1. AlPd₄Si (No. 62): DFT (r2SCAN) mean Bader basin volume (Pd) 17.7 Å³, mean Bader basin volume (Al) 6.0 Å³, mean Bader basin volume (Si) 10.4 Å³
2. Ir₃GaNa₄S₈ (No. 166): hybrid DFT (HSE06) calculated band gap with spin-orbit coupling 2.31 eV
3. Sr2Au3In4Sn (P-4m2): DFT (r2SCAN) field gradient Vzz (Sr) 2.94 ×10²¹ V/m², field gradient's asymmetry (Sr) 0.43, quadrupole coupling size (Sr) 21.7 MHz, highest NQR line (Sr) 3.56 MHz, field gradient Vzz (Sn) -14.4 ×10²¹ V/m², field gradient's asymmetry (Sn) 0.00
4. Zn₂Ni₉Ge (No. 123): DFT (r2SCAN) net magnetic moment 0.29 μB/atom
5. PtLiCsBr₆ (No. 149): r2SCAN+rVV10 mean Bader charge (Cs) 0.87 e, mean Bader charge (Li) 0.90 e, mean Bader charge (Pt) 0.70 e, mean Bader charge (Br) -0.41 e
6. Rh2SiBi (Pmc21): DFT (r2SCAN) field gradient Vzz (Si) 5.85 ×10²¹ V/m², field gradient's asymmetry (Si) 0.37, field gradient Vzz (Bi) 22.8 ×10²¹ V/m², field gradient's asymmetry (Bi) 0.66, quadrupole coupling size (Bi) 232 MHz, highest NQR line (Bi) 37.3 MHz
7. Ga₃CoPr₈ (No. 186): DFT (r2SCAN) (remark: metallic, and in good metals electrons carry most of the heat) bulk over shear modulus 3.03, longitudinal sound speed 3.06 km/s, transverse sound speed 1.46 km/s, mean sound speed 1.65 km/s, Debye temperature 161 K, minimum lattice thermal conductivity 0.36 W/(m K)
8. SrFeIrAs2 (I-4m2): DFT (r2SCAN) log moment slope with log volume 0.50, hydrostatic bulk modulus 78.5 GPa
9. AlPd₆Sc (No. 123): DFT (r2SCAN) permittivity at 633 nm (ε1) 7.8, permittivity at 633 nm (ε2) 29
10. RbAuUTe3 (Cmcm): r2SCAN+rVV10 mean Bader basin volume (Rb) 28.1 Å³, mean Bader basin volume (Au) 26.1 Å³, mean Bader basin volume (U) 22.2 Å³, mean Bader basin volume (Te) 41.2 Å³
11. Bi₈Ni₃La₄ (No. 115): r2SCAN+rVV10 plasma frequency 3.56 eV, rms Fermi velocity 4.63 ×10⁵ m/s, resistivity times mean free path 20.4 ×10⁻¹⁶ Ω m², lowest plasma frequency 1.04 eV, highest plasma frequency 4.29 eV, resistivity times mean free path along best axis 14.1 ×10⁻¹⁶ Ω m²
12. Cu₂NaRbI₄ (No. 23): hybrid DFT (HSE06) calculated band gap 3.63 eV